Calculated properties

orthorhombic ordered Ba₀.₅Sr₀.₅PbO₂ in Cmmm
functional: r2SCAN
remark: doubtful: the cell and its end members may not have kept one structure
E_mix (ref. Ba₃SrO₄ and Pb₃SrO₄, both Cmmm): -31.25 meV/atom